formula; space group; case; theory; remark; surface formation energy [J m-2]
CSi7; Cm; (010) surface, 7.3 Å film; WC; doubtful: it includes the strain energy of another functional's geometry; 1.29
Heusler Co₂MnSi (110); Fm3̄m, cubic; t_film = 3.9 Å; DFT-LDA; -; 2.58
AlBN₂ (112̄0); R3m, rhombohedral; t_film = 7.1 Å; rSCAN; doubtful: it includes the strain energy of another functional's geometry; 1.46
ZnAuGe2; Pmn21; (100) surface, 8.0 Å film; revPBE; doubtful: it includes the strain energy of another functional's geometry; 0.24